InGaN2 (R3m) / PET-OMAD-S (machine-learned potential) / shear modulus (Hill average) 67.88 GPa / Young's modulus (Hill average) 176.7 GPa / elastic constant C11 249.2 GPa / elastic constant C12 96.71 GPa / elastic constant C13 85.64 GPa / elastic constant C33 303.5 GPa
quicklime (CaO) / DFT (PBEsol) / shear modulus (Hill average) 80.07 GPa / Young's modulus (Hill average) 195.2 GPa / elastic constant C11 229.9 GPa / elastic constant C12 58.66 GPa / elastic constant C44 76.57 GPa / Poisson's ratio (Hill average) 0.219; vs expt.: shear modulus 81.12 GPa (rock salt, single crystal, 298 K, Hill average from single-crystal constants, ultrasonic pulse), Young's modulus 181 GPa (polycrystal, 273 K), C11 221.89 GPa (rock salt, 298 K, sound velocities), C12 59 GPa (NaCl type, single crystal, 298 K, adiabatic), C44 81 GPa (NaCl type, single crystal, 298 K), Poisson's ratio 0.21 (polycrystal, 298 K)
GaAl2N3 (P3m1, trigonal), -2% biaxial strain in the (0001) plane / DFT (PBEsol) / shear modulus (Hill average) 114.0 GPa / Young's modulus (Hill average) 292.5 GPa / elastic constant C11 425.8 GPa / elastic constant C12 151.9 GPa / elastic constant C13 100.1 GPa
Al3GaP4 (P-43m, cubic) / PET-OMAD-S (machine-learned potential) / shear modulus (Hill average) 43.40 GPa / Young's modulus (Hill average) 110.6 GPa / highest zone-centre vibration of the computed cell 429.7 cm⁻¹ / energy of mixing from GaP and AlP in the F-43m structure 2.882 meV/atom / Poisson's ratio (Hill average) 0.275 / Vickers hardness (empirical estimate) 6.554 GPa
zinc-blende ZnS (F-43m) / DFT (PBEsol) / shear modulus (Hill average) 34.95 GPa / Young's modulus (Hill average) 91.37 GPa / elastic constant C11 107.2 GPa / elastic constant C12 64.94 GPa / elastic constant C44 48.97 GPa; vs expt.: shear modulus 33 GPa (cubic, polycrystal, 293 K), Young's modulus 74.5 GPa (zinc blende), C11 102 GPa (cubic), C12 65 GPa (cubic, single crystal), C44 44.6 GPa (cubic)
cristobalite-type boron phosphate, at 8 GPa / DFT (PBEsol) / shear modulus (Hill average) 67.11 GPa / Young's modulus (Hill average) 160.3 GPa / elastic constant C11 171.9 GPa / elastic constant C12 -12.68 GPa / elastic constant C13 83.48 GPa
defect chalcopyrite zinc aluminum selenide / PET-OMAD-S (machine-learned potential) / shear modulus (Hill average) 26.74 GPa / Young's modulus (Hill average) 65.96 GPa / elastic constant C11 61.15 GPa / elastic constant C12 27.70 GPa / elastic constant C13 31.50 GPa / elastic constant C33 69.01 GPa
TiMo3 (P4/mmm, tetragonal) / PET-MAD-S 1.6 (machine-learned potential) / shear modulus (Hill average) 76.59 GPa / Young's modulus (Hill average) 198.2 GPa / elastic constant C11 296.5 GPa / elastic constant C12 99.81 GPa / elastic constant C13 100.1 GPa / elastic constant C33 251.4 GPa